First-principles data

| compound | symmetry | case | theory | remark | result |
|---|---|---|---|---|---|
| MgZnGe2O6 | R3 | neutral Zn vacancy, 40-atom cell | AM05 | - | total spin magnetic moment of the cell 2 μ_B; maximum spin magnetic moment on a single atom 0.235 μ_B |
| PtPdSi₂(100) slab | Pmn2₁, orthorhombic | 3.6 Å thick layer | vdW-DF-cx | doubtful: it includes the strain energy of another functional's geometry | surface energy γ 1.6 J m-2 |
| LiGaGe | P63mc | (11-20) surface, 8.4 Å film | SCAN | doubtful | work function φ 3.8 eV |
| TaW | - | (100)-cut slab, approximately 11 Å thick, with Ti on the outermost Ta sites | PBE | - | work function φ 3.8 eV |
| Ag₂MgGeTeS₃ | Cc, monoclinic | - | PBEsol | - | volume per atom 23 A^3/atom |
| ordered Mg₀.₇₅Zn₀.₂₅Se | P4̄3m, cubic | - | rev-vdW-DF2 | - | volume per atom 26 A^3/atom |
| BiSc₃Se₂Te₂S₂ | - | freestanding sheet | revTPSS | doubtful | electron affinity 5.0 eV |
| ordered Sn₀.₅Ge₀.₅ | Fmmm, orthorhombic | +3% biaxial strain in the (001) plane | PBE | - | unit-cell parameter a 5.647 Å; unit-cell edge length b 6.284 Å; c lattice constant 11.11 Å |
| InSc5N5Sb | P3m1 | - | PBEsol | - | unit-cell parameter a 3.518 Å; c lattice constant 18.19 Å |
| Sc6In2CN | Fm-3m | - | LDA | doubtful: it includes the strain energy of another functional's geometry | enthalpy of mixing ΔH_mix from the Pm3̄m end members Sc₃InN and Sc₃InC -8.675 meV/atom |
| ordered Ta₀.₅Nb₀.₅Al₃ | C2/m, monoclinic | - | AM05 | - | DOS within ~0.4 eV of E_F 0.165 states/eV per atom |
| YCl | R3̄m, rhombohedral | - | LDA (VWN) | - | DOS within ~0.2 eV of E_F 1.571 states/eV per atom; mean Fermi speed 0.866 10⁵ m/s |